First-principles data

We ran r²SCAN+U on cubic LuPu2O4 (space group Fd-3m, cubic) and found that its mean Bader charge on lutetium atoms is 2.11 e, its mean Bader charge on plutonium atoms is 1.78 e and its mean Bader charge on oxygen atoms is -1.42 e.